DFT results

- Sc2GaN3 (space group No. 139), -4.5% uniaxial strain along [001]: PBE electron effective mass 0.27 mₑ
- ScB3N4 (space group No. 215): r²SCAN average volume per atom 7.8 Å³/atom